DFT-r2SCAN predicts that SrMn<sub>2</sub>C<sub>2</sub> (I4/mmm) has an imaginary part of the interband dielectric function at 0.5 eV of 17, an imaginary part of the interband dielectric function at 0.75 eV of 13, an imaginary part of the interband dielectric function at 1 eV of 13, an imaginary part of the interband dielectric function at 1.25 eV of 14, an imaginary part of the interband dielectric function at 1.5 eV of 9.9 and an imaginary part of the interband dielectric function at 2 eV of 11.
DFT-r2SCAN gives IrCuGaAl (Cmme) an imaginary part of the interband dielectric function at 0.5 eV of 0.12, an imaginary part of the interband dielectric function at 0.75 eV of 2.0, an imaginary part of the interband dielectric function at 1 eV of 4.7, an imaginary part of the interband dielectric function at 1.25 eV of 11, an imaginary part of the interband dielectric function at 1.5 eV of 16 and an imaginary part of the interband dielectric function at 2 eV of 26.